We ran DFT-r2SCAN on Pb incorporated on the Si sublattice in β-Si3N4 (remark: this charge state isn't settled) and found that its closest lead–nitrogen distance, charge state +1 is 2.02 Å and its Pb off-site displacement, q = +1 is 0.14 Å.